Calculated properties

Task: estimate the LDA (VWN) result for BaGa2Ge2 (I4/mmm).
Answer: density of states within about 0.2 eV of the Fermi level 0.384 states/eV per atom